First-principles data

We ran rev-vdW-DF2 on the step Ni(CH3NC(CH3)NCH2)L* → NiL* + CH3NC(CH3)NCH2* (L = N,N'-dimethylacetamidinate) on Ni/Si-terminated NiSi(111) (Me-amd: N,N'-dimethylacetamidinate) (remark: the barrier may be far too high, as the path may not begin at the reactant's lowest pose) and found that its d(Ni–N) at the transition state for the bond being cleaved is 2.99 Å, its abs(ν_imag) at the TS, rigid slab is 87 cm⁻¹, its Bader charge on the adsorbate in the transition state (net) is -2.17 e and its ZPE correction to the forward barrier is -0.07 eV.